Simulation summary

amorphous phase of InGaZnO4 (3 K/ps quench), Ga atom (with a share of the trapped electrons; neighbours O at 1.87, 1.89 and 1.93 Å; nearest metal In at 2.67 Å; 3.57 Å from the defect) at interstitial H (charge -1; as a hydroxyl; nearest metals Ga at 2.4 Å, In at 2.5 Å, Zn at 2.6 Å, In at 2.6 Å and Ga at 3.5 Å) by r2SCAN meta-GGA (remark: not checked against measurements; a learned potential made the glass; metals trap two of the electrons, and in HSE06 such forms are almost never as stable as charge +1; includes a lasting rearrangement of the glass; without the cell's charged background, about 0.2 eV higher per unit of positive charge; with the core hole its sign may differ) → initial-state Ga 1s core-level shift (CLS) from the mean Ga binding energy in the defect-free film 0.24 eV, initial-state Ga 1s core-level binding energy shift relative to the same atom in the defect-free structure 0.47 eV